Sr<sub>3</sub>ZnO<sub>4</sub> (Cmmm, orthorhombic) by r²SCAN => computed smallest direct gap 2.474 eV
MnGa<sub>2</sub>S<sub>4</sub> (manganese thiogallate) (P-3m1, trigonal) by PBEsol+DMFT (remark: not the ground state) => largest lasting moment of a d shell in the paramagnet 4.526 μB, largest instantaneous moment of a d shell 4.568 μB
SrLu<sub>2</sub>O<sub>4</sub> (strontium lutetium oxide) (Cmcm, orthorhombic) by r2SCAN+rVV10 (remark: doubtful: it includes the strain energy of another functional's geometry) => formation energy -3.67 eV/atom
RuRhPtAl<sub>3</sub> (Amm2, orthorhombic), under biaxial strain of -1.5% in the (001) plane by PBEsol => density of states within about 0.2 eV of the Fermi level 0.208 states/eV per atom, energy relative to the unstrained cell 7.497 meV/atom, mean in-plane stress, positive in tension -6.172 GPa
Al<sub>3</sub>Ga<sub>5</sub>P<sub>3</sub>As<sub>4</sub>Sb (Pm, monoclinic) by PBEsol+D3 => electron effective mass 0.08 m_e
MoP<sub>2</sub> (molybdenum diphosphide) (C2/m, monoclinic), under biaxial strain of +1.5% in the (001) plane by PET-OMat-S (machine-learned potential) => volume 15.0 Å³/atom
YClI<sub>2</sub> (C2/m, monoclinic) by HSE06+D3 => mean distance from I to its 2 nearest neighbours 3.024 Å
Nb<sub>2</sub>BP (P6<sub>3</sub>/mmc, hexagonal) by HSE06 => lowest optical phonon at the zone centre (negative if imaginary) 139.8 cm⁻¹